Simulation summary

MACE-MPA-0 (machine-learned potential) predicts that monoclinic IrPt$_2$Al$_4$ [C2/m, No. 12] has a cell volume per atom of 15.5 Å³ per atom.
SOGGA gives a neutral V$_{\mathrm{Al}}$ center (site 3 of 3) in tetragonal Cu$_2$GaAl$_3$ [P$\bar{4}$m2, No. 115] (supercell of 48 atoms) a N(E) within ~0.4 eV of E$_F$ of 0.336 states/eV per atom.
PET-OMat-S (machine-learned potential) predicts that the (10$\bar{1}$0) face of hexagonal bismuth (Bi) [P6$_3$/mmc, No. 194] (slab thickness = 9.3 Å) has an E$_{surf}$ of 0.33 J/m². As measured, Bi (phase not stated) has a mean surface energy of 0.55 J/m² (523 K, approximate value).
HSE06 hybrid DFT gives the orthorhombic Cs$_2$AgCuO$_4$ (010) surface [Amm2, No. 38] (slab thickness = 5.2 Å) an E$_{vac}$ − E$_{CBM}$ of 1.25 eV.